First-principles data

EV93 gives IrCo₈Ni₃ in P3m1, #156 a density of states within about 0.4 eV of the Fermi level of 1.020 states/eV per atom, a spin polarisation near the Fermi level of -58.83 % and a largest spin moment on one atom of 1.832 μB.